At the r2SCAN level, a neutral O vacancy defect (Vac_O) in rutile chromium dioxide (space group P4_2/mnm) (simulation box of 24 atoms) shows a density of states within about 0.4 eV of the Fermi level of 0.304 states/eV per atom, a spin polarisation near the Fermi level of 100 %, a net spin moment of the cell of 18 μB and a largest spin moment on one atom of 2.498 μB.
According to vdW-DF, the (001) surface of TiN (titanium nitride) (12.6 Å thick film) has a density of states within about 0.2 eV of the Fermi level of 0.358 states/eV per atom.
At the BLYP level, rhombohedral ordered In0.5Al0.5Sb (space group R3m) shows a theoretical gap between filled and empty levels of 0.174 eV.
At the r2SCAN+rVV10 level, a neutral Se-on-S antisite (Se_S) (site 2 of 3) in monoclinic Pt3TeS3Se2 (space group Cm) (simulation box of 27 atoms) (remark: doubtful) shows a density of states within about 0.4 eV of the Fermi level of 0.203 states/eV per atom.
At the r2SCAN+rVV10 level, a neutral Cl-on-Pt antisite defect in PtCs2Cl3F3 (space group Fmm2) (36-atom cell) shows a net spin moment of the cell of 1 μB.
At the GLLB-SC level, a (0001)-oriented alpha-gallium oxide surface (space group R-3c) (4.5 Å thick film) shows a theoretical smallest direct gap of 5.224 eV. Experimentally, bulk Ga2O3 (α (corundum), R-3c) has a smallest direct gap of 5.3 eV.
At the PET-MAD-S 1.6+D3(BJ) (machine-learned potential) level, rhombohedral ordered AlP0.2As0.6Sb0.2 (space group R3m) (remark: without LO-TO splitting) shows a top optical phonon of 433 cm⁻¹.
At the BLYP level, a neutral Ge vacancy (site 4 of 4) in SnSi4CGe4 (space group Cm) (30-atom cell) shows a density of states within about 0.4 eV of the Fermi level of 0.258 states/eV per atom.
At the PBE level, a (0001)-oriented hcp titanium surface (20.4 Å thick film) (remark: doubtful: it includes the strain energy of another functional's geometry) shows a surface energy of 2.01 J/m². Measurements on Ti (P63/mmc) find a mean surface energy of 1.7 J/m².
According to WC, the (100) surface of Si5C (space group Imm2) (7.1 Å film) (remark: doubtful: it includes the strain energy of another functional's geometry) has a surface energy of 1.48 J/m².
According to r2SCAN, zircon-type scandium phosphate has an energy of formation of -3.22 eV per atom.
At the HSE06 level, a two-dimensional structure of monoclinic ordered SnS1.25Se0.75 (space group Pm) (1 monolayer) (remark: doubtful) shows an ionization potential of 6.66 eV.
At the PBEsol level, SnP (space group I4mm) shows an energy of formation of -0.08 eV per atom.
According to PBEsol, a (010)-oriented orthorhombic InGaAlAs3 surface (space group Imm2) (6.2 Å thick film) has a mean distance to the nearest neighbour of 2.498 Å, a distance between the film's outermost nuclei of 4.723 Å and a shortest distance between two atoms of 2.453 Å.
At the r2SCAN level, tetragonal ordered Al0.5In0.5 (space group P4/mmm) shows a density of states within about 0.4 eV of the Fermi level of 0.401 states/eV per atom.
At the PBEsol level, Na3Li3Cl4I2 (space group P2/m) shows a lattice constant a of 6.931 Å, a lattice constant b of 3.996 Å and a lattice constant c of 9.692 Å.
At the LDA level, a neutral P vacancy defect (Vac_P) in rhombohedral ordered In0.5Al0.5P0.25As0.75 (space group R3m) (simulation box of 32 atoms) shows a mean outward shift of the defect site's first shell of neighbours of -0.131 Å and a largest shift of a host atom of 0.898 Å.
According to LDA, monoclinic ordered Ga0.6Al0.4As (space group Cm) has a density of 4.757 g/cm³, a mean distance to the nearest neighbour of 2.433 Å, a lattice constant a of 13.19 Å, a lattice constant b of 3.980 Å, a lattice constant c of 9.743 Å and a β of the conventional cell of 119.5 °.
According to PBE, SnGe2O6 (space group C2) has a density of 4.237 g/cm³, a mean distance to the nearest neighbour of 1.789 Å, a lattice constant a of 9.368 Å, a lattice constant b of 5.059 Å, a lattice constant c of 5.953 Å and a β of the conventional cell of 90.36 °.
According to r2SCAN, cubic NaBaSrO6Cl (space group F-43m) (remark: doubtful: it includes the strain energy of another functional's geometry) has an energy of mixing from NaSr2O6Cl and NaBa2O6Cl in the Fm-3m structure of 13.80 meV/atom.
According to PBE, a two-dimensional structure of BiSbSeTe2 has an ionization potential of 5.20 eV.
At the PW91 level, a neutral Nb vacancy defect (Vac_Nb) (3-fold site) in hexagonal Nb3AlC2 (space group P6_3/mmc) (48-atom supercell, referenced to the pure elements) (remark: doubtful: it includes the strain energy of another functional's geometry) shows a defect formation energy of 3.65 eV.
At the MS2 level, the (001) surface of Al (space group Fm-3m) (4.0 Å film) shows a theoretical band gap of 0.00 eV. As measured, bulk Al (Fm-3m) has a band gap of 0 eV (a metal, no gap).
At the HSE06 level, ilmenite-type zinc metatitanate (space group R-3) shows a theoretical band gap of 4.77 eV. In the lab, it shows a band gap of 3.1 eV.